Simulation summary

* CaIrFeGe2 [I-4m2], (100) face, slab thickness = 4.1 Å: PBEsol+DMFT long-time d-shell moment in the paramagnet (maximum over sites) 2.348 μ_B, largest instantaneous d-shell magnetic moment 2.596 μ_B